Compound; Method; E_rel (start = 0) [eV]
Al2O3: α-Al2O3 with 1 Mg and 2 H added, and 1 Al removed, in charge state +1, structure b574e9; PBEsol; -0.80
Si: the Si(001) surface with 1 As, 2 B and 1 H added, structure 3719d0; PBEsol; -0.13
HfO2: monoclinic HfO2 with 2 O added, in charge state −2, structure 8f466c; PBEsol; 0.10
SiO2: α-quartz with 3 C and 1 H added, and 3 Si removed, in charge state +1, structure 888a4c; PBEsol; -10.71